First-principles data

Within r2SCAN, the (111) face of Ti16Ru15Te (#225) is found to have a surface energy of 2.3 J/m2. Sr3Rh2 (P4/mbm) was studied in r2SCAN, where its density equals 5.42 g/cm³, its energy above competing phases equals 118 meV/atom, its cohesive energy equals 3.35 eV/atom and its states at Fermi level equals 0.34 per eV per atom. Within r2SCAN+rVV10, Cs2Cu2TiGeO6 (#11) is found to have a density of 4.30 g/cm³, an energy above competing phases of 56 meV/atom and a cohesive energy of 4.92 eV/atom. The (001) surface of Ba2AlSbS2 (Pnma) was studied in r2SCAN, where its ionization energy equals 3.0 eV. Within HSE06, Sr4As2S (#122) is found to have a calculated band gap of 2.2 eV. The (0001) surface of HfTi12 (P63/m) was studied in RPBE (remark: on (0001), with the saddle 0.35 eV below the gas), where its barrier to splitting gaseous H2O in RPBE equals 0.00 eV. (SF6)(F2) (#2) was studied in DD-r2SCANH, where its excess of the least direct gap over the band gap by DD-r2SCANH equals 0.00 eV. The (110) face of Cu3TaTe4 (#42) was studied in r2SCAN+rVV10, where its surface energy equals 0.7 J/m2. Within r2SCAN, the (100) face of ZrRuPo (#216) (remark: may be polar) is found to have a surface energy of 1.7 J/m2. CaPt2Ga2 (#139) was studied in r2SCAN, where its density equals 10.30 g/cm³, its energy above competing phases equals 66 meV/atom, its cohesive energy equals 4.71 eV/atom and its states at Fermi level equals 0.33 per eV per atom. Within HSE06, RbAlTe2 (#15) is found to have a calculated band gap of 2.9 eV. Within r2SCAN, V4SiSb2 (I4/mcm) is found to have a density of 6.66 g/cm³, an energy above competing phases of 8 meV/atom, a cohesive energy of 4.46 eV/atom and a states at Fermi level of 0.63 per eV per atom. Ti8Ge16O47Se (#1) was studied in HSE06, where its energy of formation equals -2.1 eV/atom. Within the study of adsorption in HSE06+D4 (starting from r2SCAN's structures), the (105) face of NiCuAl3 (#107) (remark: on one of two sides that nearly tie) is found to have an adsorption energy of H by HSE06+D4 of -0.27 eV. Within r2SCAN, the (103) surface of Ti2ReBe (P4/mmm) is found to have a work function of 4.4 eV. Within r2SCAN, the (0001) face of Nb6As7 (#187) (remark: on (0001), nearest to As) is found to have a barrier to splitting gaseous H2 in r2SCAN of 0.65 eV, a transition-state energy for splitting H2 in r2SCAN of 0.65 eV and an energy of H2's fragments side by side in r2SCAN of -0.45 eV. Lu7As3Se6 (P-31m) was studied in r2SCAN, where its shear modulus equals 42 GPa and its Young's modulus equals 102 GPa. Within r2SCAN, Zr2NbC3 (#194) is found to have a shear modulus of 149 GPa and a Young's modulus of 374 GPa. VFeRuAl (#129) was studied in r2SCAN, where its volume equals 13 Å³/atom. Ga2Al4O9 (#12) was studied in G0W0@r2SCAN, before the exciton, where its calculated band gap by G0W0, before the exciton equals 6.81 eV. Within r2SCAN, Sr5Si2N6 (C2/c) is found to have a volume of 17 Å³/atom. ScHfTi2N4 (#194) was studied in r2SCAN, where its shear modulus equals 184 GPa and its Young's modulus equals 450 GPa. Within a learned potential, on a structure that the potential relaxed and DFT didn't, Sn4As2Se (#166) is found to have a volume by a learned potential, on a structure that it relaxed and DFT didn't of 25.37 Å³ per atom, a formation energy by a learned potential, on a structure that it relaxed and DFT didn't of -0.186 eV per atom and an energy above rivals by a learned potential, on a structure that it relaxed and DFT didn't of 26 meV per atom. Within r2SCAN, Lu3NbO7 (#20) is found to have an energy of formation of -3.6 eV/atom.